DFT results

a free-standing (110) film of 6 cation layers cut from rutile (P42/mnm) SnO2, 2×1 cell, bare, doped with 1 Zn for Sn and 1 O vacancy per 43 Å² cell, dopants in the second cation layer by r²SCAN+rVV10 (remark: not checked against measurements) -> solution energy (taking up wurtzite ZnO and giving off rutile SnO2) 2.270 eV per Zn, change on doping in the vacuum-level step (face near the dopants minus far face) -0.07 eV